We ran transition-state theory on r2SCAN+rVV10 (no better than guessing on published processes) on the initial uptake of TiBr4 with no inhibitor on bare Cu(111) versus amorphous SiO2 with 4.1 OH per nm² (precursor at 10 Pa) (remark: this method missed its lab check on sticking probabilities; first steps on ideal surfaces, not a film's selectivity; one patch of a glass that a learned potential made; the limits are for a further step that takes 1 s or no time; the reference surface relaxed to a lower form; the slab has a lower form; this approach missed its lab check on selectivity; uptake on Cu(111) is rough; uptake on SiO2 is rough) and found that its lower limit of log10 of the uptake rate on Cu(111) over that on SiO2 (400 °C) is 0.9, its lower limit of log10 of the uptake rate on Cu(111) over that on SiO2 (550 °C) is -1.3, its upper limit of log10 of the uptake rate on Cu(111) over that on SiO2 (400 °C) is 3.2 and its upper limit of log10 of the uptake rate on Cu(111) over that on SiO2 (550 °C) is 3.4.